reaction MoO2(acac)2(g) + 9 H2(g) → Mo(s) + 5 C2H4(g) + 6 H2O(g), acac: acetylacetonate / r²SCAN+rVV10//rev-vdW-DF2 (remark: this method missed its lab check, putting depositions too far uphill) / electronic energy change of the reaction, ΔE 1.31 eV / reaction free energy at 200 °C with each gas at 1 bar 0.57 eV / reaction free energy at 300 °C with each gas at 1 bar 0.17 eV / reaction free energy at 400 °C with each gas at 1 bar -0.18 eV
reaction Ru(dmpd)2(g) + 14 O2(g) → Ru(s) + 14 CO2(g) + 11 H2(g), dmpd: 2,4-dimethylpentadienyl / optB88-vdW//rev-vdW-DF2 (remark: this method missed its lab check, putting depositions too far uphill) / electronic energy change of the reaction, ΔE -54.52 eV / reaction free energy at 200 °C with each gas at 1 bar -61.68 eV / reaction free energy at 300 °C with each gas at 1 bar -62.83 eV / reaction free energy at 400 °C with each gas at 1 bar -64.02 eV